Calculated properties

## CH3C(CH2)CH2* → TMM* + H* on the Cu(111) surface, tmm: trimethylenemethane
non-spin-polarized r2SCAN+rVV10//rev-vdW-DF2 results
remark: the same calculation in rev-vdW-DF2 missed its lab check; these minima needn't be the lowest
forward barrier from the local minimum just before the transition state: 0.956 eV
reverse barrier from the local minimum just after the transition state: 0.491 eV

## surface reaction CCHCCHO_ads → CCHO_ads + CHC_ads over Mo(321)
non-spin-polarized r2SCAN+rVV10//rev-vdW-DF2 in VASP results
remark: the same calculation in rev-vdW-DF2 missed its lab check; these minima needn't be the lowest
forward barrier from the local minimum just before the transition state: 0.090 eV
reverse barrier from the local minimum just after the transition state: 0.890 eV

## CNH(a) → NH(a) + C(a) on the ruthenium (10-11) surface
non-spin-polarized r2SCAN+rVV10//rev-vdW-DF2 results
remark: the same calculation in rev-vdW-DF2 missed its lab check; these minima needn't be the lowest
forward barrier from the local minimum just before the transition state: 0.637 eV
reverse barrier from the local minimum just after the transition state: 1.016 eV